Calculated properties

| Formula | Space group | Case | Functional | Remark | Result |
|---|---|---|---|---|---|
| α-quartz SiO2 | P3221 | S on O's site next to interstitial F, charge +1, atom: Si with 3 O at 1.58 to 1.59 Å and 1 S at 2.23 Å, 2.2 Å from the defect | HSE06 ΔSCF on r²SCAN geometries | such values missed their lab check; the frozen core may make Si's shifts 10 to 20% too large | Si 2p binding energy shift with respect to the pristine bulk 1.30 eV |
| bare RuAl(110) surface | - | surface Ru atom (bonded to H, 6 Al and 4 Ru, and to Ge of the adsorbate; 0.1 Å above the adsorbate-free surface's top heavy atom; one of 2 alike) beside reacted GeH4 (split into GeH2 (on Ru) and 2 × H (on Ru)), coverage 1.00 per nm² | r²SCAN on r²SCAN+rVV10 geometries | other products may be lower | ground-state Bader charge of Ru -1.63 e; q_Bader(Ru) with the core hole (hole charge included) -1.52 e |
| polar orthorhombic (Pca21) Hf0.5Zr0.5O2 with Ge on 6.25% of the cation sites | - | clamped to the polar phase's (001) plane at +1% biaxial strain, in its own lowest orientation, one quasi-random Hf15Zr15Ge2O64 cell | r²SCAN+rVV10 | not checked against measurements | total energy difference with respect to the Pca2_1 ferroelectric film -4.9 meV per formula unit |
| a-TiO2 with a surface OH coverage of 4.1 per nm² | - | reaction [C6H5N]H* + Ti(NMe2)4 → [C6H5N]Ti(NMe2)3* + HNMe2 (Ti(NMe2)4 = tetrakis(dimethylamido)titanium) at a full inhibitor layer of aniline (bound by aniline + OH* → C6H6N* + H2O; 2.7 per nm²), 1.46 nm² cell | r²SCAN+rVV10 | one patch of a glass that a learned potential made | TS H···N distance, shorter reacting contact 1.19 Å; longer active H-N distance in the transition state 1.41 Å; TS Ti···N distance, shorter reacting contact 2.10 Å; longer active Ti-N distance in the transition state 2.56 Å |
| fragmentation of surface-bound Al(N(CH3)2)3Cl into Al(N(CH3)2)2Cl and N(CH3)2 adsorbates on the aluminum-terminated (110) face of Al3Ti | - | - | rev-vdW-DF2 | this method missed its lab check | reaction barrier measured from the adsorbed reactant 0.46 eV |
| amorphous In-Ga-Zn oxide (In:Ga:Zn = 1:4:1) | - | Zn atom (bonded to 5 O; 3.82 Å from the defect) at an O vacancy holding two H (charge +2; as one H on metal and a hydroxyl; the missing O was bonded to 3 Ga; nearest metals Ga at 1.8 Å, Ga at 2.4 Å, Ga at 2.8 Å, Ga at 2.9 Å and Ga at 3.1 Å) | LAK on r²SCAN geometries | such values missed their lab check; a learned potential made the glass | ⁶⁷Zn NMR quadrupolar coupling parameter C_Q -5.9 MHz |
| polar orthorhombic (Pca21) ZrO2 with Al on 6.25% of the cation sites and compensating vacancies on 1.56% of the O sites | - | (111) film at +2% biaxial strain, one quasi-random Zr30Al2O63 cell, uniform polarization reversal with oxygen crossing the cation planes, through Pbcm | PBEsol | not checked against measurements; the polar phase is strongly distorted | activation barrier for ferroelectric switching 150.0 meV per formula unit; energy of the switched state referenced to the as-built state, dopants staying on the same sites 13.9 meV per formula unit; Ps along c (ΔP/2) 80.0 μC/cm² |
| single Hf atom on freestanding 1T-PtS2 monolayer with one S vacancy in the top S layer | - | - | rev-vdW-DF2 on r²SCAN+rVV10 geometries | not checked against measurements; assumes that the spin changes freely; a lower state that displaces an atom of the sheet isn't counted; a site away from the opening is lower | permeation barrier across the sheet, referenced to the lowest-energy site 3.43 eV |
| the gas-phase silylation NiCp2 + SiH4 → Ni(SiH3)Cp + CpH | - | - | transition-state theory with Eckart tunneling on PW6B95-D3(BJ)//ωB97X-D3(BJ) | not checked against measurements | log10 k at 100 °C (high-pressure limit, k in cm³ molecule⁻¹ s⁻¹) -35.4; log10 k at 200 °C (high-pressure limit, k in cm³ molecule⁻¹ s⁻¹) -30.5; log10 k at 300 °C (high-pressure limit, k in cm³ molecule⁻¹ s⁻¹) -27.3; log10 k at 400 °C (high-pressure limit, k in cm³ molecule⁻¹ s⁻¹) -25.0 |
| Si-terminated CoSi2(111) with one Co atom 3.8 Å below the surface replaced by F | - | F relaxes off the site | rev-vdW-DF2 | this method missed its lab check on pure metals; the thin clean slab is slightly more stable with its upper planes slid | ΔE_sub for μ(F) = E(HF gas) − ½ E(H2 gas) and μ(Co) = E(FM solid Co) 2.60 eV |
| [Ti(C4H3O5)(OH)(H2O)2] in water | - | distorted octahedral, singlet, ligand bound by 1 alcohol O and 2 carboxyl O; ligand, in any protonation state: L-malate | ωB97M-V/SMD//B3LYP-D4 with no outer waters | - | Wiberg bond order from Ti to the ligand's alcohol O 1.01; smallest Wiberg index between titanium and a coordinated carboxyl oxygen 0.43; max WBI(Ti–O_carboxyl) 0.63; WBI(Ti–OH) 1.10; minimum titanium–water Wiberg bond index 0.30; largest Ti–water Wiberg bond order 0.34 |
| a free-standing (111) film of 3 cation layers cut from polar orthorhombic (Pca21) HfO2 | - | polar axis c, with 1 × (OH⁻ added on the positive face and H⁺ added on the negative face) per 45 Å² cell | r²SCAN+rVV10 | not checked against measurements | mean M–(μ_2-O) bond distance on the face with negative bound charge 2.00 Å; average Bader charge of O bonded to 2 cations at the negative polar face -1.28 e; mean M–(μ_3-O) bond distance on the face with negative bound charge 2.14 Å; average Bader charge of O bonded to 3 cations at the negative polar face -1.33 e; mean M–(μ_4-O) bond distance on the face with negative bound charge 2.17 Å; average Bader charge of O bonded to 4 cations at the negative polar face -1.33 e |
| amorphous Ga-Zn oxide (Ga:Zn = 2:1) | - | O atom (neighbours Ga at 1.81 Å (which has 4 O), Ga at 1.86 Å (3 O), Zn at 1.98 Å (5 O); 2.92 Å from the defect) at an O vacancy (charge +1; the missing O was bonded to 2 Ga and 2 Zn; nearest metals Ga at 1.8 Å, Zn at 2.1 Å, Ga at 2.4 Å, Zn at 2.5 Å and Ga at 3.4 Å) | LAK on r²SCAN geometries | a learned potential made the glass; this form is never the stable one in HSE06 | s-projected atomic spin population (PAW sphere) 0.006 electrons; p-orbital spin population in the atom's PAW sphere 0.052 electrons |
| a-Na2Si2O5 | - | reaction Si-O + H2O → Si-OH + H-O of one molecule with one Si-O bond, at one 1.57 Å bond picked for a low transition state, with the attacked Si bonded to 4 O, and the leaving O to 1 Si and 3 Na at angles of 119°, 119° and 120° to the bond | r²SCAN+rVV10 | a learned potential made the glass; other bonds change too; the attacked bond doesn't fully break | zero-point energy (ZPE) contribution to the transition state energy, referenced to the isolated molecule and the empty glass 0.06 eV; ZPE-corrected minus uncorrected reaction energy (both measured from the free gas and the empty glass) 0.14 eV |
| gaseous NiCl2 | - | 10 Pa in 100 Pa of N2 | unimolecular rate theory on PBE0-D3(BJ) | the same calculation in ωB97M-V missed its lab check on main-group rates; the vapour is mostly oligomers, which may decompose faster; faster routes may be missing | log₁₀ k_tot (s⁻¹), upper bound for one-step unimolecular decomposition by way of monomers at T = 100 °C -44.2; log₁₀ k_tot (s⁻¹), upper bound for one-step unimolecular decomposition by way of monomers at T = 200 °C -31.4; log₁₀ k_tot (s⁻¹), upper bound for one-step unimolecular decomposition by way of monomers at T = 300 °C -23.2; log₁₀ k_tot (s⁻¹), upper bound for one-step unimolecular decomposition by way of monomers at T = 400 °C -17.9 |
| MoO2Cl2 on TiN(111) with the next N layer replaced by a full layer of O | - | coverage 1.08 per nm², intact | r²SCAN+rVV10 | an idealized termination; a bond of the surface opens | E_def(surface) 1.61 eV; adsorbate strain energy (distortion/interaction analysis) 0.95 eV; adsorbate-slab interaction energy, excluding deformation energies -3.77 eV; non-local dispersion part of the adsorption energy -0.22 eV; zero-point energy change upon adsorption (ΔZPE) 0.00 eV; harmonic wavenumber of the highest-frequency adsorbate mode 1033 cm⁻¹ |
| GaAs | - | Mg at an interstitial site (Mg(i)), charge +2, no free-carrier scattering | HSE06 (partly with r²SCAN force constants) + T-matrix and Boltzmann transport | the same calculation in r2SCAN missed its lab check on dopants that give free carriers; the defect's scattering is probably a little low | n_defect for a 10% reduction in κL at 300 K 1.9e+19 cm⁻³; n_defect for a 50% reduction in κL at 300 K 3.5e+20 cm⁻³ |
| diamond cubic Si | Fd-3m | As on Si's site next to a vacancy of Si, charge 0, spin 1/2, about Cs symmetry, nucleus: Si with 3 Si at 2.36 to 2.49 Å, 3.66 Å from the atom with the most spin, mean of 2 alike | HSE06 | the isotropic part lacks core polarization | weakest principal silicon-29 hyperfine coupling -25.1 MHz; intermediate-magnitude principal value of the ²⁹Si hyperfine tensor -26.7 MHz; silicon-29 hyperfine interaction along the principal axis of strongest coupling -31.5 MHz |
| isolated Fe⁰–As⁰ atom pair | - | lowest electronic state found, classical scattering by the repulsive part of the potential, by centre-of-mass energy | scalar-relativistic MP2 | not checked against measurements; less sure, as one determinant describes the pair poorly | MTCS at 100 eV 3.63 Å²; MTCS at 300 eV 2.30 Å²; MTCS at 1000 eV 1.21 Å² |
| Rh(111) slab with a single H-for-Rh substitution at 2.2 Å depth | - | H sits at the side of the vacancy, whose formation is included | RPBE on rescaled rev-vdW-DF2 geometries | the same calculation in rev-vdW-DF2 missed its lab check on pure metals | substitution energy (H taken from gaseous ½ H2, Rh returned to solid Rh) 1.39 eV; segregation energy E_seg with respect to the same type of site at a depth of 4.3 Å (negative if this site is favoured) -0.45 eV |
| a-Si3N4 surface bearing 4.3 NH2 groups and 4.3 NH groups per nm² | - | 1-hexene adsorbed, 1.16 nm² cell | transition-state theory on rev-vdW-DF2//r²SCAN+rVV10 | not checked against measurements; one patch of a glass that a learned potential made; the slab has a lower form | Arrhenius Ea for molecular desorption at 250 °C 0.50 eV; log10(k_des/s⁻¹) for molecular desorption at 150 °C 10.8; log10(k_des/s⁻¹) for molecular desorption at 250 °C 12.0; log10(k_des/s⁻¹) for molecular desorption at 350 °C 12.7 |
| an O vacancy near the interface of orthorhombic Hf0.5Zr0.5O2(100) on amorphous SiO2 | - | 0.3 Å into the orthorhombic Hf0.5Zr0.5O2 from interface 2, at a site bonded to 1 Hf + 1 Si + 1 Zr | HSE06 | one site in one model; a metastable level; the defect moves or rebonds away from this site; this method missed its lab check; includes rebonding | vertical level above valence band of orthorhombic Hf0.5Zr0.5O2 (charge +1 to 0) 5.27 eV; vertical level above valence band of orthorhombic Hf0.5Zr0.5O2 (charge 0 to +1) 0.76 eV; mass-weighted structural difference between the equilibrium geometries in charge states +1 and 0 12.4 amu^½ Å |
| a-InGaZnO (In:Ga:Zn = 3:1:1) | - | O atom (of a hydroxyl; neighbours In at 2.28 Å (which has 6 O), In at 2.30 Å (6 O), In at 2.31 Å (6 O); H at 0.977 Å; 0.98 Å from the defect) at interstitial H (charge +1; as a hydroxyl; nearest metals In at 2.6 Å, Zn at 2.7 Å, In at 2.7 Å, Ga at 2.7 Å and In at 2.8 Å) | r²SCAN with half a core hole | such values missed their lab check; a learned potential made the glass | E_onset(with defect) − E_onset(without defect) for the same atom's O K-edge absorption 1.89 eV; shift in the center of gravity of the O K-edge absorption relative to the same atom without the defect 1.14 eV |
| isolated H⁰–Ir⁰ atom pair | - | lowest electronic state found, classical scattering by the repulsive part of the potential, by centre-of-mass energy | scalar-relativistic Hartree-Fock | not checked against measurements | MTCS at 100 eV 1.18 Å²; MTCS at 300 eV 0.593 Å²; MTCS at 1000 eV 0.231 Å²; MTCS at 3000 eV 0.0854 Å² |
| amorphous ternary oxide containing indium and zinc in a mole ratio of 1 to 5 | - | Zn atom (with a share of the trapped electrons; neighbours O at 1.91, 1.98 and 2.00 Å; nearest metal Zn at 2.46 Å; 4.1 Å from the defect) at interstitial H (charge -1; as a hydroxyl; nearest metals Zn at 2.4 Å, Zn at 2.5 Å, Zn at 2.5 Å, Zn at 2.5 Å and Zn at 2.6 Å) | r²SCAN ΔSCF | not checked against measurements; a learned potential made the glass; it may ionize in a larger cell; metals trap two of the electrons, and in HSE06 such forms are almost never as stable as charge +1; without the cell's charged background, about 0.2 eV higher per unit of positive charge | Zn 2p chemical shift in binding energy, referenced to the average of all Zn sites in the defect-free film -0.18 eV |
| otherwise H-covered Ge(001)-2×1 | - | reaction CH3* + H* → CH4(g) (recombinative desorption) at the two atoms of one dimer (Ge-CH3 and Ge-H), 2.56 nm² cell | r²SCAN+rVV10 | - | change in activation barrier due to zero-point energy -0.10 eV; ΔE_ZPE of the reaction, with the products at infinite separation 0.01 eV |
| aqueous [MoO3(C2H3O2)(H2O)]⁻ ion | - | octahedral, singlet, ligand bound by 2 carboxyl O; ligand, in any protonation state: acetate | ωB97M-V/SMD//B3LYP-D4 with 12 explicit outer waters | - | total intrinsic atomic orbital (IAO) charge on the outer waters -0.20 e |
| gas-phase dissociative electron attachment e⁻ + Mg(NH2)(OiPr) → Mg(OiPr)⁻ + NH2 | - | - | CCSD(T)//ωB97X-D3(BJ) | not checked against measurements | thermodynamic threshold (T = 0 K) 2.31 eV |
| Pca21-phase ZrO2 with Ta on 12.5% and vacancies on 3.12% of the cation sites, the vacancies compensating the dopant charge | - | stress-free, one quasi-random Zr27Ta4O64 cell, single domain, axis 1 the long one and 3 along the polarization as counted from fluorite | HSE06 | not checked against measurements | stress-form piezoelectric constant (e33) -1.85 C m⁻²; stress-form piezoelectric constant (e31) -2.48 C m⁻²; stress-form piezoelectric constant (e32) -1.90 C m⁻²; stress-form piezoelectric constant (e15) -0.31 C m⁻²; stress-form piezoelectric constant (e24) 0.84 C m⁻² |
| the gas-phase dissociation BMe3(NH3)⁺ → BMe2(NH3) + CH3⁺ | - | - | ωB97M-V//ωB97X-D3(BJ) | not checked against measurements | D(0 K) 5.51 eV |
| an isolated pair of neutral Zr and Cd atoms | - | lowest electronic state found | scalar-relativistic r²SCAN | - | E(next) − E(lowest) for the electron configurations found at R = 0.3 Å 0.12 eV; E(next) − E(lowest) for the electron configurations found at R = 0.35 Å 0.56 eV; E(next) − E(lowest) for the electron configurations found at R = 0.4 Å 0.44 eV; E(next) − E(lowest) for the electron configurations found at R = 0.5 Å 0.07 eV; E(next) − E(lowest) for the electron configurations found at R = 0.6 Å 0.88 eV; E(next) − E(lowest) for the electron configurations found at R = 0.7 Å 0.75 eV |
| amorphous ternary oxide containing gallium and zinc in a mole ratio of 5 to 1 | - | Ga atom (bonded to 4 O at 1.82 to 1.89 Å), defect-free, quenched sample 2 | r²SCAN with semicore states | such values missed their lab check; a learned potential made the glass; the sign means little, as η is near 1 | ⁷¹Ga quadrupole coupling C_Q (eQV_zz/h) -10.0 MHz |